DFT results

Compound & Symmetry & System & Functional & Result \\
\hline
CuAlTe2 & I-42d & Mo substituting for Al, 1 in 8 & DFT-r2SCAN & lattice constant a 6.038 Å; lattice constant c 12.03 Å; mean distance from the doped site to its 4 nearest neighbours 2.645 Å; change in volume per atom 0.085 % \\
Ti5Rh3 & P4/mmm & Hf substituting for Ti (site 1 of 3), 1 in 20 & DFT-r2SCAN & lattice constant a 3.086 Å; lattice constant c 12.84 Å; mean distance from the doped site to its 8 nearest neighbours 2.701 Å; change in volume per atom 1.115 % \\
Bi$_2$RuSc$_3$Y$_3$ & P31m, No. 157 & substitutional cadmium impurity at the bismuth site (Cd$_{Bi}$), 1/6 substitution & DFT-r2SCAN & lattice constant a 7.928 Å; lattice constant c 4.220 Å; mean distance from the doped site to its 9 nearest neighbours 3.158 Å; change in volume per atom -0.565 % \\
rhombohedral AlBiO$_3$ & - & substitutional phosphorus impurity at the aluminum site (P$_{Al}$), x_P = 7.14% & DFT-r2SCAN & lattice constant a 5.373 Å; lattice constant c 13.39 Å; mean distance from the doped site to its 6 nearest neighbours 1.731 Å; change in volume per atom 0.215 % \\